First-principles data

r²SCAN gives a (111)-oriented BaC2 surface (space group C2/c) (outermost layer C, subsurface Ba) a specific surface energy of 0.3 J m⁻².
r²SCAN gives the (10-10) surface of YNb6Sn6 (space group P6/mmm) (ending in YNb2Sn2 over 2 Sn and, on the other side, ending in 2 Sn over 4 Nb) an average surface formation energy of 1.67 J m⁻² and an average tensile surface stress (τ_11 + τ_22)/2 of 0.8 N/m.